Simulation summary

| Crystal | Space group | Case | Functional | Remark | Result |
|---|---|---|---|---|---|
| copper bismuth sulfide Cu₃BiS₄ | I4̄2m, no. 121 | - | r2SCAN | without LO-TO splitting | ω_max(Γ) 296 cm^-1 |
| scandium rhodium silicide ScRh₂Si₂ | I4/mmm, no. 139 | at the lattice parameters of ScCu₂Si₂ | PBEsol | - | phonon-limited basal-plane resistivity at 300 K 17.57 μΩ·cm; phonon-limited resistivity along the c axis at 300 K 7.263 μΩ·cm; λ_e-ph 0.233; mean free path l_e of conduction electrons at 300 K 12.28 nm |
| B₄PAsSb₂ | R3m, no. 160 | uniaxial strain ∥ [112̄0]: +1%, transverse dimensions constant | LDA | - | strain energy per atom 1.241 meV atom⁻¹; uniaxial tensile stress (negative in compression) 2.688 GPa |
| M'-LuTaO4 | P2/c | - | B3PW91 | - | calculated minimum direct band gap 6.293 eV |